Computed values

crystal, symmetry, theory, volume [Å³ per atom]
Gd3Ir, Pnma, r²SCAN, 28.0
ScPd6Ge, Amm2, r²SCAN, 15.3
Pd2AgSb, Fm-3m, r²SCAN, 17.1
V2Fe2Co2GeSi, P-4m2, r²SCAN, 11.4
Ca2TiIr4Ge3, P-4m2, r²SCAN, 18.1
Ba2AuGa2, C2/c, r²SCAN, 29.0
skutterudite Sn3Ir2Se3, -, r²SCAN, 22.9
EuPdPt, Imma, r²SCAN, 19.4
LaMg3Al8, P3m1, r²SCAN, 19.5
DyH2I, R-3m, r2SCAN+rVV10, 17.5
YMn4Fe8, I4/mmm, r²SCAN, 13.6
Cs2NaAmI6, Fm-3m, r2SCAN+rVV10, 45.6
IrPtZn5, P4/mmm, r²SCAN, 15.2
MoSeBr3, P2/c, r2SCAN+U+rVV10, 28.0
Li2PdSb, F-43m, r²SCAN, 15.9
CaAgUSe4, Imma, r2SCAN+rVV10, 28.3